First-principles data

## tetragonal AlGaSb2 (P-4m2, no. 115), Fe_i center, chemically ordered alloy
HSE06 results
remark: this charge state isn't settled
distance from the Fe atom to its nearest neighbour, Ga (charge +1): 2.64 Å